Calculated properties

At the PET-OMat-S (machine-learned potential) level, a 2D sheet of Bi2Sb2Te5Se shows an energy of mixing from BiSbTe3 and BiSbSe3 as such sheets of 12.46 meV/atom.